yttrium rhodium phosphide YRh3P (space group I4mm) by r²SCAN => volume 16.3 Å³/atom
intermetallic Nb4CoRu3Al2 (space group C2) by r²SCAN => computed band gap 0.00 eV